PBE with harmonic transition-state theory and trapping predicts that H in Mo containing 10 ppm Ti at 55 °C has a log₁₀ Φ (Φ in mol·m⁻¹·s⁻¹·Pa^−0.5) of -18.62.
PBE with harmonic transition-state theory and trapping predicts that H in Pd with 1000 ppm vacancies at 25 °C has a log₁₀ Φ (Φ in mol·m⁻¹·s⁻¹·Pa^−0.5) of -8.167.